Calculated properties

| Formula | System | Method | Remark | Maximum of the total ionization cross section σ_ion(E) for electron collisions [Å²] |
|---|---|---|---|---|
| gaseous ZnCl(OPh) | name: chloro(phenoxo)zinc | binary-encounter-Bethe (BEB) theory on G0W0 levels//ωB97X-D3(BJ) | this method missed its lab check | 21.1 |